Calculated properties

Al1 As2 In2 Sb1 (Imm2), neutral Sb-site vacancy, 30-atom cell | DFT-PBE (remark: doubtful: the moment doesn't fit the electron count, so bands are partly filled on this k-mesh) | total spin magnetic moment of the cell 0.580 Bohr magnetons | highest spin magnetic moment among all atomic sites 0.028 Bohr magnetons